Calculated properties

YSc2Ga2N5 (Imm2), +0.8% uniaxial strain along [001] by r2SCAN+D3(BJ) -> computed direct gap Eg,dir 1.399 eV